With r2SCAN, we obtain for Hf$_{5}$Ge$_{3}$ (space group P6$_{3}$/mcm, no. 193) a volume of 18.9 Å³/atom.

With PBE0, we obtain for ScGa$_{2}$AlO$_{6}$ (space group Pna2$_{1}$, no. 33) a calculated band gap of 6.34 eV.

With r2SCAN, we obtain for Ca$_{4}$Tc$_{5}$O$_{20}$ (space group I4$_{1}$/a, no. 88) a volume of 13.5 Å³/atom.

With r²SCAN+rVV10, we obtain for CsRbNi9In11 (space group P-3m1) a density of 7.25 g/cm³, an energy above competing phases of 15 meV/atom, a cohesive energy of 3.62 eV/atom and a states at Fermi level of 0.45 per eV per atom.

Calculations on Re7CN2 (space group P63/mmc) (rich: N) with r2SCAN yield a surface energy of the lowest termination of the easiest face at the N-rich limit of 1.42 J/m² and a work function of the lowest termination of the easiest face at the N-rich limit of 5.78 eV.

With r2SCAN, we obtain for Mg$_{2}$ZnTeS$_{2}$ (space group Cmc2$_{1}$, no. 36) a bulk modulus of 56 GPa.

Calculations on Cs$_{2}$SnF$_{4}$ (space group Pmmn, no. 59) with DD-RSH-CAM yield a calculated band gap by DD-RSH-CAM of 7.10 eV.

Calculations on Sr$_{4}$BeSb$_{2}$Te$_{2}$ (space group Pccm, no. 49) with r²SCAN+rVV10 yield a volume of 33.0 Å³/atom.

With r2SCAN, we obtain for the (121) facet of HfNiAl (space group Imma, no. 74) (NSP calculation) a work function of 4.11 eV.

With PBEsol, we obtain for Zr$_{3}$Ir$_{3}$SiP$_{2}$ (space group P$\bar{6}$2m, no. 189) a calculated band gap of 0.00 eV.

Calculations on Sc$_{2}$SbSe (space group Pnma, no. 62) with r2SCAN yield a bulk modulus of 76 GPa.

Calculations on Ba$_{2}$ScWO$_{6}$ (space group R$\bar{3}$m, no. 166) with r²SCAN+U yield a volume of 13.8 Å³/atom.

Calculations on CoPt4 (space group I4/mmm) with r2SCAN yield a largest atomic moment of 2.27 μB, a magnetisation of 0.54 T, a size of the spin polarisation at Fermi level of 38 % and a lead of parallel spins over the best other order of 7 meV per magnetic atom.

Calculations on La$_{2}$BiInN$_{2}$ (space group R3m, no. 160) with HSE06 yield an energy of formation of -0.92 eV/atom.

Calculations on Zr3Fe3SiP2 (space group P-62m) with r2SCAN yield a bulk modulus of 162 GPa.

With r2SCAN, we obtain for Ti$_{2}$Cd$_{3}$Al (space group Cmcm, no. 63) an energy of formation of -0.05 eV/atom.